First-principles data

the SrHCl(001)/GaAs(100) heterojunction was studied in r2SCAN+rVV10 with HSE06 band edges, where its band offset VBM(film) − VBM(substrate) equals -2.48 eV and its band offset CBM(film) − CBM(substrate) equals 1.26 eV.
the hexagonal CdS(11-20)/InSb(110) heterojunction was studied in r2SCAN+rVV10 with HSE06 band edges, where its band offset VBM(film) − VBM(substrate) equals -1.61 eV and its band offset CBM(film) − CBM(substrate) equals 0.497 eV.
PbI2(0001)/InSb(111)A was studied in r2SCAN+rVV10, where its interfacial work of separation equals 0.251 J/m2, its shortest nearest-neighbor distance across the interface equals 3.47 Å and its interfacial dipole equals -0.186 eV.
CaCl2(110)/BaGeF6(11-20) was studied in r2SCAN+rVV10, where its interfacial work of separation equals 0.306 J/m2, its shortest nearest-neighbor distance across the interface equals 2.38 Å and its interfacial dipole equals 0.798 eV.
Within HSE06, In5Se8Tl3 (P422, no. 89) is found to have a hole Fermi surface complexity factor (HSE06) of 1.5, a hole mass mh along the lowest-mass direction with the HSE06 hybrid functional of 0.35 m₀, a maximum effective mass of holes over all directions with the HSE06 hybrid functional of 2.18 m₀, a minimum vertical separation between the two highest valence bands near the VBM (HSE06) of 1.02 eV, an assured hole Fermi surface complexity factor (HSE06) of 1.5 and an assured hole DOS mass mdh calculated with the HSE06 hybrid functional of 0.65 m₀.
the CuPd(110)/N-ended TaN(10−12) (tungsten carbide structure) interface was studied in r2SCAN+rVV10, where its interfacial work of separation equals 2.10 J/m2, its adhesion energy Wad (capped at twice the metal's surface energy) equals 2.10 J/m2, its θc equals 85.6 degrees and its vertical distance across the interface equals 1.71 Å.
Within r2SCAN+rVV10, Fm-3m PbF2(110) on P21/m HfS3(001) is found to have an interfacial work of separation of 0.245 J/m2, a shortest nearest-neighbor distance across the interface of 3.35 Å and an interfacial dipole of 0.0352 eV.
Within r2SCAN+rVV10 with HSE06 band edges, the Al4C3(0001)/La4Ti3O12(0001) heterojunction is found to have a band offset VBM(film) − VBM(substrate) of 3.61 eV and a band offset CBM(film) − CBM(substrate) of 1.26 eV.
Within r2SCAN+rVV10 with HSE06 band edges, Fm-3m CoSi2(111) on R-3m MgAl2Se4(0001), fit 2 (remark: this method failed a lab check: a barrier's change between two metals on one substrate) is found to have an electron barrier height of 1.33 eV and a hole barrier height of 0.630 eV.
Within r2SCAN+rVV10, Ti2O(0001)/TiN(100) is found to have an interfacial work of separation of 3.07 J/m2, a shortest nearest-neighbor distance across the interface of 2.04 Å and a contact potential of 1.88 eV.
AuSn(10-10)/Hf(0001) was studied in r2SCAN+rVV10, where its interfacial work of separation equals 3.05 J/m2, its shortest nearest-neighbor distance across the interface equals 2.82 Å and its contact potential equals -0.253 eV.
Cu(100)/SnO2(100) was studied in r2SCAN+rVV10, where its shortest nearest-neighbor distance across the interface equals 1.94 Å and its interfacial dipole equals -1.50 eV.